DFT results

Crystal  Case  Method  Remark  Result
amorphous Al₂O₃ with 7.2 OH/nm²  reaction [C4H10O3P]* + Mo(cht)(CO)3 → [C4H10O3P]Mo(cht)(CO)2* + CO (Mo(cht)(CO)3 = tricarbonyl(cycloheptatriene)molybdenum) at a full inhibitor layer of butylphosphonic acid (bound by BuPO3H2 + OH* → PC4H10O3* + H2O; 5.4 per nm²), 1.11 nm² supercell  r2SCAN+rVV10  not checked against measurements; a higher saddle may lie on the way; from a constrained structure, not a true saddle; one patch of a glass that a learned potential made; the reference layer relaxed to a lower form; the slab has a lower form  TS energy relative to separated reactants 2.13 eV; transition-state energy relative to the adsorbed state 2.90 eV
Mo (110), bare  reaction OctSH → C8H17S* + H* (by C-H scission; OctSH = 1-octanethiol), 1.54 nm² supercell  r2SCAN+rVV10  -  dTS(C–H) of the bond cleaved in the reaction 1.44 Å; lower bound on the saddle-point imaginary frequency 1061 cm-1
interstitially dissolved S in the subsurface region of IrAl(110) terminated by Al and Ir  2.0 S atoms/nm², lowest-energy site 2.15–4.3 Å below the surface  rev-vdW-DF2  this method missed its lab check on pure metals; a whole plane shifted sideways, so it may depend on the slab's size  sulfur absorption energy from H₂S gas with release of H₂ gas (positive = endothermic) 5.19 eV; relative energy vs. surface S 6.76 eV
Hf(CH₂)(ads) → Hf(ads) + CH₂(ads) on HfN(100) with mixed Hf/N termination  -  RPBE//rev-vdW-DF2  the program warned about an electronic state  forward barrier Ea,fwd, referenced to the adsorbed reactant 1.93 eV
otherwise H-covered Ge(110)  reaction GeCl4(g) → GeCl3* + Cl* (dissociative adsorption) at two bonded surface atoms (bare Ge and bare Ge), 1.36 nm² cell  transition-state theory on rev-vdW-DF2//r2SCAN+rVV10  r2SCAN+rVV10 missed its lab check on barriers  log10 of the reaction rate per free site in s⁻¹ from the gas at 1 Torr and 300 °C 1.5; log10 of the reaction rate per free site in s⁻¹ from the gas at 1 Torr and 400 °C 1.5; log10 of the reaction rate per free site in s⁻¹ from the gas at 1 Torr and 500 °C 1.5; log10(k/s⁻¹) from the adsorbed state at 300 °C 9.9; log10(k/s⁻¹) from the adsorbed state at 400 °C 10.2; log10(k/s⁻¹) from the adsorbed state at 500 °C 10.5
amorphous SiO₂ with 4.1 OH groups/nm²  F atom (bonded to Si of the surface) of reacted F2 (split into F (on Si) and FHO (with OH from the slab, with no bond to the surface)), 0.69 nm⁻² coverage  HSE06 ΔSCF on r2SCAN+rVV10 geometries  not checked against measurements; one small patch, and a learned potential made the glass; the surface is metastable, as it has a lower form; other products may be lower  F 1s BE shift (reference: F attached to F in F₂ vapor) -4.33 eV
amorphous phase of In-Ga-Zn-O with 1:3:2 cation stoichiometry  36 Ga atoms, quenched, defect-free, sample ID 7  r2SCAN with semicore states  such values missed their lab check; a learned potential made the glass  average absolute nuclear quadrupole coupling constant C_Q of ⁷¹Ga across all sites 15.6 MHz; mean gallium-71 quadrupolar coupling magnitude C_Q for the 28 atoms with 4 oxygen nearest neighbours 15.9 MHz; mean gallium-71 quadrupolar coupling magnitude C_Q for the 8 atoms with 5 oxygen nearest neighbours 14.7 MHz
the gas-phase reaction Zr(NEtMe)4 + H2S → Zr(NEtMe)3(SH) + HNEtMe  -  ωB97M-V//PBE0-D3(BJ)  not checked against measurements  298 K reaction enthalpy -48.5 kJ/mol; G(products) − G(reactants) at 298 K and 1 bar -56 kJ/mol; G(products) − G(reactants) at 500 K and 1 bar -64 kJ/mol; G(products) − G(reactants) at 700 K and 1 bar -72 kJ/mol